Calculated properties

compound; system; functional; remark; result
monoclinic ZrO2; substitutional Rh impurity at the Zr site, charge -3, atom: Zr with 7 O at 2.07 to 2.32 Å and 1 Rh at 2.72 Å, 2.7 Å from the defect; HSE06 ΔSCF on r2SCAN geometries; such values missed their lab check, which had only other elements; binding-energy shift of the Zr 3d photoemission peak from its position in the defect-free material -1.07 eV
amorphous Hf0.5Zr0.5O2 on amorphous SiO2; "Zr atom (bonded to 5 O at 2.01 to 2.33 Å and 1 Hf at 3.63 Å; 1.9 Å from the defect's centre; 3.7 Å into the amorphous Hf0.5Zr0.5O2 from the interface) at an O vacancy (charge 0; 2.7 Å into the amorphous Hf0.5Zr0.5O2 from the interface) in a stack"; r2SCAN ΔSCF on HSE06 geometries; "atoms' shifts narrowly missed their lab check; one small model of the interface"; Zr 3d core-electron binding energy shift (ΔCEBE), zeroed at the interior average of the amorphous Hf0.5Zr0.5O2 film without the defect -0.98 eV
zircon (ZrSiO4); substitutional Y impurity at the Zr site, charge -1, atom: Zr with 8 O at 2.10 to 2.34 Å, 3.6 Å from the defect; r2SCAN ΔSCF; such values missed their lab check, which had only other elements; "binding-energy shift of the Zr 3d photoemission peak from its position in the defect-free material -0.30 eV; Zr 3d BE shift due to initial-state effects, relative to the perfect lattice -0.32 eV; final-state relaxation contribution to the Zr 3d BE shift from the perfect-lattice value 0.02 eV"
amorphous ZrO2 film on amorphous Al2O3; "Zr atom (bonded to 6 O at 2.07 to 2.61 Å; 2.2 Å from the defect's centre; 1.6 Å into the amorphous ZrO2 from the interface) at an O vacancy (charge +1; spin moment 1 μB; 1.8 Å into the amorphous ZrO2 from the interface) in a stack"; HSE06 ΔSCF; "atoms' shifts narrowly missed their lab check; one small model of the interface; the mean of any spin-split line"; EB(Zr 3d, with defect) − EB(Zr 3d, same atom without defect) -1.20 eV